First-principles data

Compound	Symmetry	Case	Functional	Theoretical bandgap energy [eV]
Ba2 O9 V3	P21	(001) plane strained biaxially by +1%, remaining dimensions unchanged	HSE12	3.72